LAK on r2SCAN geometries run on amorphous InGaZnO4, O atom (bonded to 2 In and 1 Zn; 2.91 Å from the defect) at an O vacancy holding two H (charge +2; as one H on metal and a hydroxyl; the missing O was bonded to 3 In and 1 Zn; nearest metals In at 2.0 Å, In at 2.3 Å, In at 2.4 Å, Zn at 2.4 Å and Zn at 3.0 Å) (remark: such values missed their lab check; a learned potential made the glass) finished: quadrupole coupling C_Q of ¹⁷O = 4.73 MHz